Computed values

When an O atom (bonded to 2 Ga and 1 Zn at 1.83 to 1.94 Å) in a-Ga-Zn-O (cation ratio Ga:Zn = 1:1) (quenched, defect-free, sample ID 4) is calculated with r2SCAN (remark: such values missed their lab check; a learned potential made the glass), the ¹⁷O QCC (C_Q) is 4.95 MHz and the EFG asymmetry parameter η is 0.26. When an O atom (bonded to 4 In; 3.46 Å from the defect) at an O vacancy (charge +2; the missing O was bonded to 1 In and 3 Zn; nearest metals Zn at 1.6 Å, Zn at 2.2 Å, Zn at 2.2 Å, In at 3.2 Å and In at 3.3 Å) in amorphous In-Zn oxide (In:Zn = 1:2) is calculated with LAK on r²SCAN geometries (remark: such values missed their lab check; a learned potential made the glass; includes a lasting rearrangement of the glass), the ¹⁷O QCC (C_Q) is -3.32 MHz. When an O atom (bonded to 2 Ga and 1 Zn; 3.50 Å from the defect) at an O vacancy holding one H (charge -1; as H on metal; the missing O was bonded to 1 In, 1 Ga and 1 Zn; nearest metals Zn at 1.7 Å, Ga at 1.9 Å, In at 2.6 Å, Ga at 3.0 Å and Ga at 3.4 Å) in amorphous In-Ga-Zn oxide (In:Ga:Zn = 1:2:1) is calculated with LAK on r²SCAN geometries (remark: such values missed their lab check; a learned potential made the glass; it may ionize in a larger cell; metals trap two of the electrons, and in HSE06 such forms are almost never as stable as charge +1), the ¹⁷O QCC (C_Q) is 4.79 MHz. When an O atom (bonded to 2 In, 1 Ga and 1 Zn at 1.84 to 2.30 Å) in amorphous mixed oxide of indium, gallium and zinc in the atomic proportions 2:1:3 (quenched, defect-free, sample ID 7) is calculated with HSE06 on r²SCAN geometries (remark: such values missed their lab check; a learned potential made the glass), the ¹⁷O QCC (C_Q) is 2.27 MHz. When an O atom (bonded to 2 In and 1 Zn at 1.97 to 2.11 Å) in amorphous In-Ga-Zn oxide (In:Ga:Zn = 2:3:1) (defect-free, quenched sample 7) is calculated with HSE06 on r²SCAN geometries (remark: such values missed their lab check; a learned potential made the glass), the ¹⁷O QCC (C_Q) is 3.92 MHz. When an O atom (bonded to 2 Ga; to 2 Ga and 1 Zn without the defect; 1.68 Å from the defect) at interstitial H (charge +1; as a hydroxyl; nearest metals Ga at 2.3 Å, Ga at 2.4 Å, Ga at 2.6 Å, Ga at 3.3 Å and Ga at 3.3 Å) in a-Ga-Zn-O (cation ratio Ga:Zn = 2:1) is calculated with LAK on r²SCAN geometries (remark: such values missed their lab check; a learned potential made the glass), the ¹⁷O QCC (C_Q) is -4.60 MHz. We ran LAK on r²SCAN geometries on an O atom (bonded to 4 In; 2.92 Å from the defect) at interstitial H (charge -1; as H on metal; nearest metals In at 1.8 Å, In at 2.3 Å, In at 2.7 Å, In at 3.0 Å and Ga at 3.2 Å) in amorphous In-Ga-Zn oxide (In:Ga:Zn = 3:1:1) (remark: such values missed their lab check; a learned potential made the glass; usually not the lowest form at this charge) and found that its ¹⁷O QCC (C_Q) is -1.43 MHz. When an O atom (bonded to 2 In and 2 Ga at 1.93 to 2.21 Å) in a-In-Ga-O (cation ratio In:Ga = 1:5) (quenched, defect-free, sample ID 5) is calculated with HSE06 on r²SCAN geometries (remark: such values missed their lab check; a learned potential made the glass; the sign means little, as η is near 1), the ¹⁷O QCC (C_Q) is -1.56 MHz. When an O atom (bonded to 1 Ga and 3 Zn; 2.74 Å from the defect) at an O vacancy holding one H (charge +1; as H on metal; the missing O was bonded to 2 Ga and 1 Zn; nearest metals Ga at 1.7 Å, Zn at 2.0 Å, Ga at 2.9 Å, Zn at 3.1 Å and Ga at 3.4 Å) in a-Ga-Zn-O (cation ratio Ga:Zn = 1:5) is calculated with HSE06 on r²SCAN geometries (remark: such values missed their lab check; a learned potential made the glass), the ¹⁷O QCC (C_Q) is 2.66 MHz. We ran LAK on r²SCAN geometries on an O atom (bonded to 2 Ga and 1 Zn; 3.71 Å from the defect) at interstitial H (charge +1; as a hydroxyl; nearest metals Ga at 2.4 Å, Zn at 2.6 Å, Zn at 2.6 Å, Ga at 2.8 Å and Zn at 3.1 Å) in amorphous mixed oxide of indium, gallium and zinc in the atomic proportions 1:3:6 (remark: such values missed their lab check; a learned potential made the glass) and found that its ¹⁷O QCC (C_Q) is 4.16 MHz. We ran r2SCAN on an O atom (neighbours Zn at 1.88 Å (which has 3 O), In at 2.01 Å (4 O), In at 2.08 Å (6 O); 2.96 Å from the defect) at an O vacancy holding one H (charge +1; as H on metal; the missing O was bonded to 1 In, 1 Ga and 1 Zn; nearest metals Ga at 1.9 Å, Zn at 2.2 Å, Zn at 2.7 Å, In at 3.0 Å and Ga at 3.7 Å) in amorphous In-Ga-Zn oxide (In:Ga:Zn = 2:1:2) (remark: such values missed their lab check; a learned potential made the glass) and found that its ¹⁷O QCC (C_Q) is 5.16 MHz and its EFG asymmetry parameter η is 0.14. When an O atom (bonded to 1 In and 2 Ga; to 1 In and 3 Ga without the defect; 2.80 Å from the defect) at an O vacancy with one H 3.6 Å away (charge -1; as H on metal; the missing O was bonded to 1 In and 2 Ga; the metals nearest to the vacant site are In at 1.5 Å, Ga at 1.7 Å, In at 2.5 Å, Ga at 3.0 Å and Ga at 3.3 Å) in a-In-Ga-O (cation ratio In:Ga = 1:2) is calculated with r2SCAN (remark: such values missed their lab check; a learned potential made the glass; metals trap two of the electrons, and in HSE06 such forms are almost never as stable as charge +1), the ¹⁷O QCC (C_Q) is 3.97 MHz and the EFG asymmetry parameter η is 0.29. When an O atom (bonded to 2 In and 2 Zn; 2.26 Å from the defect) at an O vacancy (charge +2; the missing O was bonded to 3 In and 1 Zn; nearest metals In at 2.0 Å, Zn at 2.2 Å, In at 2.2 Å, In at 2.9 Å and Zn at 3.1 Å) in amorphous mixed oxide of indium, gallium and zinc in the atomic proportions 10:1:1 is calculated with HSE06 on r²SCAN geometries (remark: such values missed their lab check; a learned potential made the glass; includes a lasting rearrangement of the glass), the ¹⁷O QCC (C_Q) is 1.55 MHz. When an O atom (bonded to 3 In and 1 Ga at 2.00 to 2.19 Å) in a-In-Ga-O (cation ratio In:Ga = 1:1) (quenched, defect-free, sample ID 5) is calculated with r2SCAN (remark: such values missed their lab check; a learned potential made the glass), the ¹⁷O QCC (C_Q) is 2.20 MHz and the EFG asymmetry parameter η is 0.17. When an O atom (bonded to 4 In at 2.11 to 2.46 Å) in a-In-Zn-O (cation ratio In:Zn = 5:1) (quenched, defect-free, sample ID 4) is calculated with HSE06 on r²SCAN geometries (remark: such values missed their lab check; a learned potential made the glass), the ¹⁷O QCC (C_Q) is 3.52 MHz. When an O atom (bonded to 1 Ga and 2 Zn; 2.80 Å from the defect) at interstitial H (charge +1; as a hydroxyl; nearest metals Zn at 2.4 Å, Zn at 2.4 Å, Zn at 2.4 Å, Ga at 2.6 Å and Zn at 2.8 Å) in a-Ga-Zn-O (cation ratio Ga:Zn = 1:2) is calculated with HSE06 on r²SCAN geometries (remark: such values missed their lab check; a learned potential made the glass; includes a lasting rearrangement of the glass), the ¹⁷O QCC (C_Q) is 5.23 MHz.